First-principles data

r²SCAN+rVV10 predicts that C4H6BCrF5N2 [C2/c, No. 15] has a heat of formation of -1.13 eV/atom. r²SCAN+rVV10 predicts that CsNa2I3 [Immm, No. 71] has a heat of formation of -1.54 eV/atom. r²SCAN+rVV10 gives Sb5Se [Imm2, No. 44] a heat of formation of 0.01 eV/atom. r²SCAN predicts that Y3Au7Al4 [C2/m, No. 12] has a heat of formation of -0.74 eV/atom. r²SCAN gives ordered SrIn0.5Al0.5 [Amm2, No. 38] a heat of formation of -0.38 eV/atom. r²SCAN predicts that K3CrH7 [Fmm2, No. 42] has a heat of formation of -0.24 eV/atom. r²SCAN gives Li6CaAmO6 [P-31c, No. 163] a heat of formation of -2.36 eV/atom. r²SCAN gives Li2SrCeF8 [I-4, No. 82] a heat of formation of -3.80 eV/atom. r²SCAN predicts that KLuBeF6 [P2_1/m, No. 11] has a heat of formation of -3.86 eV/atom. r²SCAN+U predicts that Ba2NpMoO6 [C2/m] has a heat of formation of -3.09 eV/atom. r²SCAN gives Pd5CdSe [P4/mmm, No. 123] a heat of formation of -0.32 eV/atom. r²SCAN gives CaGa3CmO7 [P21] a heat of formation of -2.61 eV/atom. r²SCAN+rVV10 predicts that K6AlSb3 [P2_1/m, No. 11] has a heat of formation of -0.58 eV/atom. r²SCAN+rVV10 predicts that BaAgPuTe3 [Cmcm, No. 63] has a heat of formation of -1.38 eV/atom. r²SCAN predicts that Y2Au4InAl3 [P-4m2] has a heat of formation of -0.72 eV/atom. r²SCAN+rVV10 predicts that Nb2NiSe2S4 [C2/m] has a heat of formation of -0.90 eV/atom. r²SCAN gives Ba6AuIn2 [P2_1/c, No. 14] a heat of formation of -0.43 eV/atom. r²SCAN predicts that CaY2Au [Cmcm] has a heat of formation of -0.45 eV/atom. r²SCAN+rVV10 gives Na2TeCl5 [Cmcm, No. 63] a heat of formation of -1.35 eV/atom. r²SCAN predicts that MnFe2NiN [P4/mmm, No. 123] has a heat of formation of -0.15 eV/atom. r²SCAN+rVV10 gives C36H24N6O8S4Zn2 [P-1, No. 2] a heat of formation of -0.20 eV/atom. r²SCAN+U gives Ba2MnO3F [P4/nmm] a heat of formation of -2.95 eV/atom. r²SCAN gives Sr2Rh5Sn4 [Fmmm, No. 69] a heat of formation of -0.60 eV/atom. r²SCAN predicts that Zr2AgZn [P4/mmm, No. 123] has a heat of formation of -0.14 eV/atom. r²SCAN+rVV10 gives Cs2HgSn3Br8 [R3m, No. 160] a heat of formation of -1.02 eV/atom. r²SCAN+rVV10 gives K2NdErSe4 [P2/m, No. 10] a heat of formation of -2.04 eV/atom. r²SCAN+rVV10 predicts that C18H6Mn3O12 [P2_1/c, No. 14] has a heat of formation of -0.75 eV/atom. r²SCAN predicts that Cs2VO4H [Cmc2_1, No. 36] has a heat of formation of -2.14 eV/atom. r²SCAN gives TlCu4F7 [Immm] a heat of formation of -1.61 eV/atom. r²SCAN+rVV10 gives CuH3IO6·H2O [P2_12_12_1, No. 19] a heat of formation of -0.76 eV/atom. r²SCAN gives Hf2InSb3 [P-4m2, No. 115] a heat of formation of -0.42 eV/atom. r²SCAN predicts that Mg3Rh2IrIn3 [P-62m, No. 189] has a heat of formation of -0.40 eV/atom.